First-principles data

Calculations on hexagonal BaNi2Al intermetallic (space group P6/mmm) with r2SCAN yield a net magnetic moment μ of 0.0 μB/atom. With PBEsol, we obtain for cubic FeGa intermetallic (space group Pm-3m) (remark: the magnetic order is undecided) a net magnetic moment μ of 0.3 μB/atom. With r2SCAN, we obtain for trigonal Sr4TaP (strontium tantalum phosphide) (space group P-3m1) a net magnetic moment μ of 0.0 μB/atom. Calculations on monoclinic Ti8OsCu2Te (titanium osmium copper telluride) (space group P2/c) with HSE06+D3 yield a net magnetic moment μ of 0.0 μB/atom.